Calculated properties

Zr4InSiC2 (P-6m2)
functional: HISS
density of electronic states g(E) within roughly 0.4 eV on either side of the Fermi level: 0.284 states/eV per atom

CaMg14Zr (P4/mmm), neutral zirconium-on-magnesium antisite defect (Zr_Mg) (site 4 of 5), 32-atom supercell
functional: r²SCAN
density of electronic states g(E) within roughly 0.4 eV on either side of the Fermi level: 0.562 states/eV per atom

Mg4Co (I4/m), substitutional cadmium impurity at the magnesium site (Cd_Mg), site fraction 1/20
functional: vdW-DF-C09
density of electronic states g(E) within roughly 0.4 eV on either side of the Fermi level: 0.562 states/eV per atom

MgAgSe2O6 (C2/m), neutral interstitial oxygen (O_i), 30-atom supercell
functional: HSE06
density of electronic states g(E) within roughly 0.4 eV on either side of the Fermi level: 0.162 states/eV per atom

Zr3C2Si (P63/mmc), substitutional germanium impurity at the silicon site (Ge_Si), site fraction 1/8
functional: HSE06
density of electronic states g(E) within roughly 0.4 eV on either side of the Fermi level: 0.242 states/eV per atom

La2Ni2Ga (Cmmm), neutral La vacancy, 30-atom cell
functional: SOGGA
density of electronic states g(E) within roughly 0.4 eV on either side of the Fermi level: 0.784 states/eV per atom

Y4Rh3Au (P4/mmm), neutral yttrium monovacancy (V_Y) (14-fold site), 32-atom supercell
functional: PBEsol
density of electronic states g(E) within roughly 0.4 eV on either side of the Fermi level: 0.555 states/eV per atom

V6Al2C (Immm)
functional: HISS
density of electronic states g(E) within roughly 0.4 eV on either side of the Fermi level: 0.319 states/eV per atom

Zr2PdSi2 (P4/mbm), neutral interstitial silicon (Si_i), 40-atom supercell
functional: HSE06
density of electronic states g(E) within roughly 0.4 eV on either side of the Fermi level: 0.255 states/eV per atom

In5Ga2Sn4 (C2/m), Pb substituting for Sn (8-fold site), 1 in 12
functional: r²SCAN
remark: doubtful
density of electronic states g(E) within roughly 0.4 eV on either side of the Fermi level: 0.434 states/eV per atom

Mn6BGe2 (P31m), neutral germanium monovacancy (V_Ge), 27-atom supercell
functional: PBEsol
remark: doubtful
density of electronic states g(E) within roughly 0.4 eV on either side of the Fermi level: 0.853 states/eV per atom
spin polarisation of the electronic states near the Fermi level: 40.21 %
net spin magnetic moment per cell: 17.19 Bohr magnetons
max. atomic spin moment ms: 2.612 Bohr magnetons

AgNi5Se8 (I-4m2)
functional: HISS
density of electronic states g(E) within roughly 0.4 eV on either side of the Fermi level: 0.452 states/eV per atom

LiIrPb2O6 (R3), neutral interstitial lithium (Li_i), 30-atom supercell
functional: N12
density of electronic states g(E) within roughly 0.4 eV on either side of the Fermi level: 0.424 states/eV per atom

Au3Ag7In2 (P3m1), neutral indium monovacancy (V_In) (next to 6 Ag and 6 In), 48-atom supercell
functional: r2SCAN+rVV10
density of electronic states g(E) within roughly 0.4 eV on either side of the Fermi level: 0.285 states/eV per atom

Sc2Pt2Ga (Immm), substitutional silicon impurity at the gallium site (Si_Ga), site fraction 1/6
functional: r²SCAN
density of electronic states g(E) within roughly 0.4 eV on either side of the Fermi level: 0.621 states/eV per atom

AuCu2 (P63/mmc), Ag substituting for Au, 25% Ag
functional: r²SCAN
density of electronic states g(E) within roughly 0.4 eV on either side of the Fermi level: 0.299 states/eV per atom